DFT results

[r2SCAN] AlZn3Mg12Se16 (R3m): magnetic moment = 0.00 μB/atom
[r²SCAN+rVV10] KZr4In3 (P-4m2) (remark: the magnetic order is undecided): magnetic moment = 0.04 μB/atom
[HSE06] Pd2Ca11Ge17O48 (P1): magnetic moment = 0.00 μB/atom
[r2SCAN] Pd2NiTi (P4/mmm): magnetic moment = 0.00 μB/atom
[r2SCAN] Sn4B2O11 (P2): magnetic moment = 0.00 μB/atom
[r2SCAN] CuPr2Ge6H3 (C2/m) (remark: 4f moments left out): magnetic moment = 0.03 μB/atom
[r2SCAN] RhCaO3 (P21/m) (remark: the magnetic order is undecided): magnetic moment = 0.20 μB/atom
[r2SCAN] CsSc3Te5 (C2/m): magnetic moment = 0.00 μB/atom
[r²SCAN+rVV10] HgMg3Te8 (R-3): magnetic moment = 0.00 μB/atom
[r2SCAN] Pt7ScY2P3 (I-4m2): magnetic moment = 0.00 μB/atom
[r2SCAN] PtTa2C (P63/mmc): magnetic moment = 0.00 μB/atom
[r²SCAN+rVV10] K2CuP (Cmcm): magnetic moment = 0.00 μB/atom
[r2SCAN] RbHf5N6 (P-6m2): magnetic moment = 0.00 μB/atom
[HSE06] MgWO4 (P-43m): magnetic moment = 0.00 μB/atom
[r2SCAN] Ba2P2Se6 (P21/c): magnetic moment = 0.00 μB/atom
[r2SCAN] CaCo2Pt2 (I4/mmm): magnetic moment = 0.90 μB/atom